First-principles data

## hexagonal N2 W1 in P6422, no. 181, (11-20) face, 12.6 Å film
HISS+SOC results
E_vac − E_F: 5.63 eV

## Rh8 V1, slab cut parallel to the (100) plane, about 8 Å thick ({110} on the underlying cubic axes)
BEEF-vdW results
E_vac − E_F: 4.70 eV

## AlB2-type MgB2 in P6/mmm, (10-11) surface, 10.6 Å film
r2SCAN+rVV10 results
E_vac − E_F: 3.57 eV

## cubic Ga1 Ir1 Rh1 Zn1 in F-43m, no. 216, (110) face, 4.2 Å film
r2SCAN+SOC results
E_vac − E_F: 4.86 eV

## Hf2 In1 Zn1, slab cut parallel to the (110) plane, about 8 Å thick, with Al for the outermost In
PBEsol results
E_vac − E_F: 3.90 eV

## Au1 Mo1 V2, slab cut parallel to the (100) plane, about 9 Å thick (on the ordered crystal's own axes), with Ag for the outermost Au
r2SCAN results
remark: doubtful
E_vac − E_F: 3.78 eV

## Hf1 Si1 Ti1, slab cut parallel to the (101) plane, about 10 Å thick (on the ordered crystal's own axes)
LDA results
E_vac − E_F: 2.70 eV

## orthorhombic Al4 Hf1 Ni2 Y1 in Amm2, no. 38, (010) face, 10.1 Å film
HSE06 results
E_vac − E_F: 4.18 eV

## TiMoSi in Pnma, (001) surface, 12.0 Å film
HSE06 results
E_vac − E_F: 4.44 eV

## orthorhombic Co4 Ni1 Pt1 in Pmm2, no. 25, (110) face, 8.2 Å film
r2SCAN results
E_vac − E_F: 5.03 eV

## trigonal Al1 Si2 Y1 in P-3m1, no. 164, (10-11) face, 10.1 Å film
r2SCAN results
E_vac − E_F: 4.27 eV

## beta′-AgCd, (110) face, 11.7 Å film
r2SCAN results
remark: doubtful: the cells may differ in a second way, such as a distortion that only some of them made, so their differences needn't come from the stated change
E_vac − E_F: 4.46 eV

## Al8Si in I4/mmm, (101) surface, 14.4 Å film
r2SCAN results
E_vac − E_F: 4.22 eV

## cubic Ag1 Al1 in Fd-3m, no. 227, (001) face, 4.0 Å film
r2SCAN results
remark: doubtful: the k-mesh, or the interpolation on it, may be too coarse
E_vac − E_F: 4.17 eV

## orthorhombic Al1 Ga2 Mg3 in Ibam, no. 72, (010) face, 7.1 Å film
LDA results
E_vac − E_F: 3.46 eV

## Zr2Ni2Sn in P42/mnm, (100) surface, 14.0 Å film
PBEsol results
E_vac − E_F: 3.70 eV

## monoclinic Ge1 Si1 Ti1 in P2/c, no. 13, (001) face, 4.2 Å film
PBEsol results
E_vac − E_F: 3.92 eV

## orthorhombic Fe5 Ge1 Ni6 in Immm, no. 71, (001) face, 10.5 Å film
HSE06 results
E_vac − E_F: 4.47 eV

## monoclinic Ba3 Ge4 Zn2 in C2/m, no. 12, (110) face, 8.2 Å film
HSE06 results
E_vac − E_F: 2.99 eV

## orthorhombic Au2 Ga1 Sn2 in Cmc21, no. 36, (010) face, 13.0 Å film
r2SCAN results
E_vac − E_F: 4.24 eV

## monoclinic Au1 Ca1 Ga1 In1 in C2/m, no. 12, (100) face, 10.4 Å film
r2SCAN results
E_vac − E_F: 3.17 eV

## tetragonal Ag8 In1 in I4/mmm, no. 139, (100) face, 8.7 Å film
HSEsol results
E_vac − E_F: 4.24 eV

## hexagonal Ga1 Hf2 N1 in P63/mmc, no. 194, (10-10) face, 11.0 Å film
HSE12 results
E_vac − E_F: 3.94 eV

## tetragonal Cu1 Ge2 Hf1 in P4/nmm, no. 129, (100) face, 9.4 Å film
vdW-DF3-opt1 results
E_vac − E_F: 4.63 eV